DFT results

crystal & system & method & remark & atomic spin population (Voronoi partitioning) [electrons] \\
\hline
c-Si & Au–H defect pair (Au$_{Si}$–H$_{i}$), charge 0, spin 1, about Cs symmetry, nucleus: Si with 3 Si at 2.33 to 2.35 Å and 1 Au at 2.48 Å, 2.48 Å from the atom with the most spin, mean of 2 alike & DD-PBE0 on HSE06 geometries & the ground state is unsure & 0.256 \\